First-principles data

perovskite-structured CaTiO3, (111) film clamped to the lattice of SrRuO3, space group Pc, pseudocubic axes a ≤ b ≤ c, single domain at 0 K and fixed strain | LDA (remark: the same calculation in r2SCAN+rVV10 missed its lab check; seems to include a switch that may be irreversible; the cell is polar, so this may be a frozen ferroelectric's response; r2SCAN+rVV10 overestimates undoped CaTiO3's permittivity) | relative permittivity normal to the film between −1 and +1 MV/cm 235 | out-of-plane ΔP at 1 MV/cm (stiffer polarity) 19.23 μC cm⁻² | dielectric energy storage density under 1 MV/cm perpendicular to the film for the stiffer field sign 9.48 J/cm³
rutile cell of 8 TiO2 formula units with 1 Ti replaced with Ba and 2 H inserted interstitially, lowest-energy configuration found, relaxed at zero stress, space group Cm, ideal rutile axes a ≤ b, single domain, clamped, 0 K | r²SCAN+rVV10 with PBEsol's Born charges and ε∞ (remark: this method missed its lab check; the rutile cell is partly reconstructed; undoped rutile TiO2 comes out much too soft) | dielectric constant along b between fields of ±1 MV/cm 36.7 | induced polarization along b at 1 MV/cm (stiffer sense) 3.12 μC cm⁻² | volumetric capacitive energy density at 1 MV cm⁻¹ along b, for the field sign giving the smaller induced polarization 1.55 J/cm³ | induced polarisation along the b axis at 1 MV/cm (softer polarity) 3.20 μC cm⁻² | charged energy density for a b-axis field of 1 MV/cm with the dielectrically softer polarity 1.60 J/cm³
8-formula-unit SrTiO3 perovskite supercell with 5 Zr substituted for Ti, single quasirandom supercell, lattice fixed at its zero-stress parameters, P1 symmetry, a ≤ b ≤ c in pseudocubic notation, single-domain state at 0 K | PBEsol (remark: not checked against measurements; the cell is polar, so this may be a frozen ferroelectric's response; omits the quantum motion that keeps real SrTiO3 non-polar) | dielectric constant along b between fields of ±1 MV/cm 70.0 | induced polarization along b at 1 MV/cm (stiffer sense) 6.04 μC cm⁻² | volumetric capacitive energy density at 1 MV cm⁻¹ along b, for the field sign giving the smaller induced polarization 2.95 J/cm³ | induced polarisation along the b axis at 1 MV/cm (softer polarity) 6.19 μC cm⁻² | charged energy density for a b-axis field of 1 MV/cm with the dielectrically softer polarity 3.03 J/cm³
Si-doped anatase TiO2 (1 Si replacing Ti per 8 f.u.), (101)-oriented film under 0% biaxial strain, space group P-42m, axes of the ideal anatase cell, single domain, 0 K, constant strain | r²SCAN+rVV10 with PBEsol's Born charges and ε∞ (remark: this method missed its lab check) | relative permittivity normal to the film between −1 and +1 MV/cm 40.3 | out-of-plane ΔP at 1 MV/cm (stiffer polarity) 3.46 μC cm⁻² | dielectric energy storage density under 1 MV/cm perpendicular to the film for the stiffer field sign 1.72 J/cm³
rutile TiO2, (110) film strained 50% of the way to the lattice of MoO2, space group Imma, the ideal rutile cell's axes a ≤ b, single domain at 0 K and fixed strain | PBEsol (remark: the same calculation in r2SCAN+rVV10 missed its lab check; undoped rutile TiO2 comes out much too soft) | relative permittivity normal to the film between −1 and +1 MV/cm 114 | out-of-plane ΔP at 1 MV/cm 10.01 μC cm⁻² | ESD (1 MV/cm, field normal to film) 4.76 J/cm³
Hf-doped Sr4Ti3O10 (Ruddlesden-Popper phase, 1 Ti replaced per 2 formula units), stress-free, space group C2/m, the ideal Ruddlesden-Popper cell's axes a ≤ b, single domain at 0 K and fixed strain | PBEsol (remark: the same calculation in r2SCAN+rVV10 missed its lab check) | dielectric constant along b between fields of ±1 MV/cm 132 | change in polarization along b on applying 1 MV/cm 11.64 μC cm⁻² | energy storage density at 1 MV/cm along b 4.66 J/cm³
Ca-doped, O-deficient anatase TiO2 (2 Ca_Ti + 2 V_O in 8 f.u.), lowest-energy arrangement identified, zero stress, space group P-1, ideal anatase setting with a ≤ b, monodomain, clamped (constant-strain) response at 0 K | r²SCAN+rVV10 with PBEsol's Born charges and ε∞ (remark: this method missed its lab check; the anatase cell is probably only metastable; the anatase cell is partly reconstructed) | εr along c between E = −1 and +1 MV/cm 16.4 | polarization change ΔP along c under an applied field of 1 MV/cm 1.37 μC cm⁻² | energy storage density at 1 MV/cm along c 0.69 J/cm³
perovskite SrTiO3 with 1 Zr for Ti in 4 formula units, (001) film at -2% biaxial strain, space group P4, pseudocubic axes a ≤ b, single domain at 0 K and fixed strain | r²SCAN+rVV10 with PBEsol's Born charges and ε∞ (remark: this method missed its lab check; for one orientation of the dopants; the cell is polar, so this may be a frozen ferroelectric's response; omits the quantum motion that keeps real SrTiO3 non-polar) | relative permittivity normal to the film between −1 and +1 MV/cm 40.9 | out-of-plane ΔP at 1 MV/cm (stiffer polarity) 3.40 μC cm⁻² | dielectric energy storage density under 1 MV/cm perpendicular to the film for the stiffer field sign 1.68 J/cm³